First-principles data

monoclinic hafnia, F_O-v_O associate, on O bonded to 3 Hf at 2.08 Å on average and O bonded to 3 Hf at 2.08 Å on average, magnetization 0 μB per cell at charge +3 and 1 μB per cell at charge +2 by DD-r2SCAN (remark: the pair isn't bound at some charges; from an extrapolated curve; such barriers missed their lab check, and real ones can be far lower) → classical barrier for electron capture at charge state +3 (configuration-coordinate diagram) 0.41 eV